Calculated properties

## Na₃Ir(NO₂)₆ [R3̄m], electrons
r2SCAN + SOC results
remark: The electrons are so heavy that they may hop rather than move in bands, which the calculation assumes
900 K Seebeck coefficient when doped to 1e+18 carriers per cubic centimeter: -824 uV/K
900 K Seebeck coefficient when doped to 1e+19 carriers per cubic centimeter: -625 uV/K
900 K Seebeck coefficient when doped to 1e+20 carriers per cubic centimeter: -426 uV/K
900 K Seebeck coefficient when doped to 1e+21 carriers per cubic centimeter: -225 uV/K

## InTaO₄ [C2/m], holes
r2SCAN + SOC results
900 K Seebeck coefficient when doped to 1e+18 carriers per cubic centimeter: 835 uV/K
900 K Seebeck coefficient when doped to 1e+19 carriers per cubic centimeter: 636 uV/K
900 K Seebeck coefficient when doped to 1e+20 carriers per cubic centimeter: 438 uV/K
900 K Seebeck coefficient when doped to 1e+21 carriers per cubic centimeter: 245 uV/K

## beta-HBO₂, holes
r2SCAN + SOC results
remark: The holes are so heavy that they may hop rather than move in bands, which the calculation assumes
900 K Seebeck coefficient when doped to 1e+18 carriers per cubic centimeter: 883 uV/K
900 K Seebeck coefficient when doped to 1e+19 carriers per cubic centimeter: 685 uV/K
900 K Seebeck coefficient when doped to 1e+20 carriers per cubic centimeter: 487 uV/K
900 K Seebeck coefficient when doped to 1e+21 carriers per cubic centimeter: 289 uV/K

## Sr₃Ca₃As₄P₂ [P6̄2m], electrons
r2SCAN + SOC results
remark: The undoped crystal's own electrons and holes change the coefficient by 10 μV/K or more up to 10¹⁸ per cm³ at 600 K and up to 10¹⁹ at 900 K, and the second set's often at heavier doping and lower temperature too. Those values hang on the gap, and on giving electrons and holes the same relaxation time. r2SCAN usually makes a gap too narrow. HSE06 gives these bands a gap of 0.65 eV
900 K Seebeck coefficient when doped to 1e+18 carriers per cubic centimeter: -195 uV/K
900 K Seebeck coefficient when doped to 1e+19 carriers per cubic centimeter: -287 uV/K
900 K Seebeck coefficient when doped to 1e+20 carriers per cubic centimeter: -242 uV/K
900 K Seebeck coefficient when doped to 1e+21 carriers per cubic centimeter: -110 uV/K

## MoCr₂Si₆ [C222], electrons
r2SCAN + SOC results
remark: The undoped crystal's own electrons and holes change the coefficient by 10 μV/K or more up to 10¹⁹ per cm³ at 600 K and up to 10²⁰ at 900 K, and the second set's often at heavier doping and lower temperature too. Those values, of which some even have their sign reversed, hang on the gap, and on giving electrons and holes the same relaxation time. HSE06 gives these bands a gap of 1.10 eV
900 K Seebeck coefficient when doped to 1e+18 carriers per cubic centimeter: 75 uV/K
900 K Seebeck coefficient when doped to 1e+19 carriers per cubic centimeter: 15 uV/K
900 K Seebeck coefficient when doped to 1e+20 carriers per cubic centimeter: -274 uV/K
900 K Seebeck coefficient when doped to 1e+21 carriers per cubic centimeter: -189 uV/K

## Cs₂PbCl₆ [Fm3̄m], holes
r2SCAN + SOC results
900 K Seebeck coefficient when doped to 1e+18 carriers per cubic centimeter: 844 uV/K
900 K Seebeck coefficient when doped to 1e+19 carriers per cubic centimeter: 648 uV/K
900 K Seebeck coefficient when doped to 1e+20 carriers per cubic centimeter: 449 uV/K
900 K Seebeck coefficient when doped to 1e+21 carriers per cubic centimeter: 253 uV/K

## BaAl₂Te₄ [Cccm], holes
r2SCAN + SOC results
900 K Seebeck coefficient when doped to 1e+18 carriers per cubic centimeter: 685 uV/K
900 K Seebeck coefficient when doped to 1e+19 carriers per cubic centimeter: 486 uV/K
900 K Seebeck coefficient when doped to 1e+20 carriers per cubic centimeter: 291 uV/K
900 K Seebeck coefficient when doped to 1e+21 carriers per cubic centimeter: 110 uV/K

## Ag₂ZnScF₇ [Imm2], electrons
HSE06 + SOC results
900 K Seebeck coefficient when doped to 1e+18 carriers per cubic centimeter: -568 uV/K
900 K Seebeck coefficient when doped to 1e+19 carriers per cubic centimeter: -371 uV/K
900 K Seebeck coefficient when doped to 1e+20 carriers per cubic centimeter: -184 uV/K

## Y₁₁Nb₃O₂₄ [P1], holes
r2SCAN + SOC results
remark: The holes are so heavy that they may hop rather than move in bands, which the calculation assumes
900 K Seebeck coefficient when doped to 1e+18 carriers per cubic centimeter: 808 uV/K
900 K Seebeck coefficient when doped to 1e+19 carriers per cubic centimeter: 609 uV/K
900 K Seebeck coefficient when doped to 1e+20 carriers per cubic centimeter: 411 uV/K
900 K Seebeck coefficient when doped to 1e+21 carriers per cubic centimeter: 211 uV/K

## collinsite (Ca₂Mg(PO₄)₂·2H₂O), electrons
r2SCAN + SOC results
900 K Seebeck coefficient when doped to 1e+18 carriers per cubic centimeter: -545 uV/K
900 K Seebeck coefficient when doped to 1e+19 carriers per cubic centimeter: -348 uV/K
900 K Seebeck coefficient when doped to 1e+20 carriers per cubic centimeter: -165 uV/K

## Na2Cd3(P2O7)2 [P-1], electrons
r2SCAN + SOC results
900 K Seebeck coefficient when doped to 1e+18 carriers per cubic centimeter: -540 uV/K
900 K Seebeck coefficient when doped to 1e+19 carriers per cubic centimeter: -343 uV/K
900 K Seebeck coefficient when doped to 1e+20 carriers per cubic centimeter: -161 uV/K

## ruarsite (RuAsS), electrons
r2SCAN + SOC results
remark: The undoped crystal's own electrons and holes change the coefficient by 10 μV/K or more up to 10¹⁹ per cm³ at 900 K, and the second set's often at heavier doping and lower temperature too. Those values hang on the gap, and on giving electrons and holes the same relaxation time. r2SCAN usually makes a gap too narrow. HSE06 gives these bands a gap of 1.51 eV
900 K Seebeck coefficient when doped to 1e+18 carriers per cubic centimeter: -187 uV/K
900 K Seebeck coefficient when doped to 1e+19 carriers per cubic centimeter: -544 uV/K
900 K Seebeck coefficient when doped to 1e+20 carriers per cubic centimeter: -376 uV/K
900 K Seebeck coefficient when doped to 1e+21 carriers per cubic centimeter: -199 uV/K

## La3PdGa5O14 [P321], electrons
HSE06 + SOC results
remark: The electrons are so heavy that they may hop rather than move in bands, which the calculation assumes
900 K Seebeck coefficient when doped to 1e+18 carriers per cubic centimeter: -808 uV/K
900 K Seebeck coefficient when doped to 1e+19 carriers per cubic centimeter: -609 uV/K
900 K Seebeck coefficient when doped to 1e+20 carriers per cubic centimeter: -411 uV/K
900 K Seebeck coefficient when doped to 1e+21 carriers per cubic centimeter: -209 uV/K

## rhombohedral ErOF, electrons
r2SCAN + SOC results
900 K Seebeck coefficient when doped to 1e+18 carriers per cubic centimeter: -760 uV/K
900 K Seebeck coefficient when doped to 1e+19 carriers per cubic centimeter: -561 uV/K
900 K Seebeck coefficient when doped to 1e+20 carriers per cubic centimeter: -363 uV/K
900 K Seebeck coefficient when doped to 1e+21 carriers per cubic centimeter: -166 uV/K

## NaSn2(PO4)3 [R-3], holes
r2SCAN + SOC results
remark: The holes are so heavy that they may hop rather than move in bands, which the calculation assumes
900 K Seebeck coefficient when doped to 1e+18 carriers per cubic centimeter: 859 uV/K
900 K Seebeck coefficient when doped to 1e+19 carriers per cubic centimeter: 660 uV/K
900 K Seebeck coefficient when doped to 1e+20 carriers per cubic centimeter: 462 uV/K
900 K Seebeck coefficient when doped to 1e+21 carriers per cubic centimeter: 265 uV/K

## CuPtPS₂ [Cmc2₁], electrons
HSE06 + SOC results
900 K Seebeck coefficient when doped to 1e+18 carriers per cubic centimeter: -146 uV/K
900 K Seebeck coefficient when doped to 1e+19 carriers per cubic centimeter: -510 uV/K
900 K Seebeck coefficient when doped to 1e+20 carriers per cubic centimeter: -350 uV/K
900 K Seebeck coefficient when doped to 1e+21 carriers per cubic centimeter: -170 uV/K